Lu4Si3GeO14 [No. 6] was studied in r2SCAN (remark: doubtful), where its directionally averaged hole effective mass (harmonic mean) equals 2.199 m_e.

In2Ga2AlP5 [No. 119] was studied in r2SCAN, where its directionally averaged hole effective mass (harmonic mean) equals 0.246 m_e, its shear modulus (VRH average) equals 45.38 GPa, its Hill Young's modulus EH equals 114.5 GPa, its elastic constant C11 equals 149.9 GPa and its elastic constant C12 equals 30.38 GPa.

Within r²SCAN+D3(BJ)-ATM, AgCuCdSiSe4 [No. 82] is found to have a directionally averaged hole effective mass (harmonic mean) of 0.302 m_e.

Within r2SCAN, MgPb2SnSe4 [No. 12] is found to have a directionally averaged hole effective mass (harmonic mean) of 0.208 m_e.

Ba2La4S5O3 [No. 8] was studied in r²SCAN+D4, where its directionally averaged hole effective mass (harmonic mean) equals 1.517 m_e.

Within TASK, Cs2AuCuSe2 [No. 12] (remark: doubtful) is found to have a directionally averaged hole effective mass (harmonic mean) of 0.540 m_e.

AuAlSe2 [No. 13] was studied in mBEEF, where its directionally averaged hole effective mass (harmonic mean) equals 0.439 m_e.

Within r2SCAN, Pb3ZnSe2Te2 [No. 160] is found to have a directionally averaged hole effective mass (harmonic mean) of 0.695 m_e.

Li2PbSe3 [No. 44] was studied in LDA, where its directionally averaged hole effective mass (harmonic mean) equals 0.316 m_e.

Within r²SCAN+D3(BJ)-ATM, Cs2KMoBr3F3 [No. 42] (remark: doubtful) is found to have a directionally averaged hole effective mass (harmonic mean) of 6.117 m_e.

ZnGa2SSe3 [No. 1] was studied in mBJ, where its directionally averaged hole effective mass (harmonic mean) equals 0.510 m_e.

Within PBEsol, Na3AsSe4 [No. 217] is found to have a directionally averaged hole effective mass (harmonic mean) of 0.721 m_e, a shear modulus (VRH average) of 4.92 GPa, a Hill Young's modulus EH of 13.79 GPa, an elastic constant C11 of 38.68 GPa and an elastic constant C12 of 15.17 GPa.

YInGaAlP4 [No. 6] was studied in LDA, where its directionally averaged hole effective mass (harmonic mean) equals 0.790 m_e.

Within PBEsol, Ba4Ge2SeS7 [No. 1] (remark: doubtful) is found to have a directionally averaged hole effective mass (harmonic mean) of 0.485 m_e.

FrCsBr2Cl2 [No. 2] was studied in HSE06 (remark: doubtful), where its directionally averaged hole effective mass (harmonic mean) equals 1.901 m_e.

Cu2TeI2Br4 [No. 2] was studied in r²SCAN+D3(BJ) (remark: doubtful), where its directionally averaged hole effective mass (harmonic mean) equals 1.136 m_e.